gaseous BH3(CO)⁻, doublet, anion of: carbonyltrihydridoboron
functional: ωB97X-D3(BJ)
maximum H-B-H angle: 112 °